Within HSEsol, orthorhombic Lu2SnO in Cmcm is found to have a volume per atom of 21 Å³ per atom.
The (105) surface of NaNi2Si2 in I4/mmm (no spin) was studied in DFT-r2SCAN, where its surface energy γ equals 1.1 J m⁻².
Within DFT-r2SCAN, triclinic K2NaSrCaY3Mn4O16 in P1 is found to have a shear modulus of 63 GPa and a modulus of elasticity of 160 GPa.
orthorhombic YTaSb2O7 in C2221 was studied in DFT-r2SCAN, where its enthalpy of formation equals -2.4 eV/atom.
monoclinic KSrRh3PtBi4 in Pm was studied in r²SCAN+rVV10, where its D_calc equals 10.02 g/cm3, its energy relative to competing phases equals 84 meV per atom, its cohesive energy (E_coh) equals 4.02 eV/atom and its N(EF) equals 0.47 per eV per atom.
The (211) surface of Hg2Nb2O7 in Fd-3m was studied in DFT-r2SCAN (remark: may be polar), where its surface energy γ equals 1.1 J m⁻².
monoclinic SrB2O3F2 in P21/c was studied in DFT-r2SCAN, where its total magnetic moment per atom equals 0.0 μB per atom.
Within DFT-r2SCAN, tetragonal Ta4WNi15 in I4/m is found to have a total magnetic moment per atom of 0.0 μB per atom.
Zr3Zn3O in Fd-3m was studied in DFT-r2SCAN, where its volume per atom equals 16 Å³ per atom.
Within DFT-r2SCAN, hexagonal TaIr7 in P-6m2 is found to have a shear modulus of 200 GPa and a modulus of elasticity of 505 GPa.
Within RPBE, the (10-10) surface plane of hexagonal ZrBr3 in P63/mcm is found to have a RPBE ΔE_ads(*H) of 0.50 eV, an energy of adsorption of OH (GGA-RPBE) of -0.12 eV and a ΔE_H* − ΔE_OH* from RPBE of 0.62 eV.
The (111) surface plane of cubic MoNi20Zn2B6 in F-43m was studied in DFT-r2SCAN, where its Ead (intact H2O, r2SCAN) equals -0.58 eV.
Within DFT-r2SCAN, Ca3Ga2Te2O12 in I41/acd is found to have an enthalpy of formation of -2.1 eV/atom.
LiBeB5As in Cmce was studied in r²SCAN+rVV10, where its compression modulus equals 149 GPa.
CsK3Si2As4 in Cm was studied in r²SCAN+rVV10, where its shear modulus equals 9 GPa and its modulus of elasticity equals 24 GPa.
NiIr3Pt3Au3 in R-3m was studied in DFT-r2SCAN, where its D_calc equals 19.72 g/cm3, its energy relative to competing phases equals 194 meV per atom, its cohesive energy (E_coh) equals 5.18 eV/atom and its N(EF) equals 0.82 per eV per atom.